Calculated properties

Compound & Case & Functional & Remark & Result \\
\hline
amorphous Al$_{2}$O$_{3}$ with 7.2 F atoms/nm² & Si atom (bonded to H and 3 Cl) of intact adsorbed SiHCl3, coverage 0.90 per nm² & r²SCAN+rVV10 & one small patch, and a learned potential made the glass; the surface is metastable, as it has a lower form; at best metastable, as a reacted form is lower & bond length Si-H 1.46 Å; shortest bond length Si-Cl 2.01 Å; longest bond length Si-Cl 2.11 Å; height above the adsorbate-free surface's top heavy atom 1.5 Å \\
4H-SiC slab with a bare (11$\bar{2}$0) face & surface Si atom (bonded to H and 3 C; level with the adsorbate-free surface's top heavy atom) beside reacted PH3 (split into PH2 (on C) and H (on Si)), coverage 0.93 per nm² & r²SCAN+rVV10 & other products may be lower & bond length Si-H 1.48 Å; shortest bond length Si-C 1.82 Å; longest bond length Si-C 1.92 Å \\